DFT (r2SCAN) gives Cu2HgTiSe4 in I-42m a theoretical density of 6.15 g/cc, a signed distance to the hull of all other phases (positive above) of 62 meV/atom and a cohesion energy of 3.46 eV atom⁻¹. DFT (r2SCAN) gives RuO(OH) in Pmn2_1, No. 31 a theoretical density of 6.65 g/cc, a signed distance to the hull of all other phases (positive above) of 68 meV/atom, a cohesion energy of 4.57 eV atom⁻¹ and an electronic DOS g(EF) of 0.27 per eV per atom. DFT (r2SCAN) gives W2Re2C in P-3m1, No. 164 a theoretical density of 18.55 g/cc, a signed distance to the hull of all other phases (positive above) of 203 meV/atom, a cohesion energy of 7.60 eV atom⁻¹ and an electronic DOS g(EF) of 0.49 per eV per atom. DFT (r2SCAN) gives LiGa2 in Imma, No. 74 a theoretical density of 4.72 g/cc, a cohesion energy of 2.69 eV atom⁻¹ and an electronic DOS g(EF) of 0.22 per eV per atom.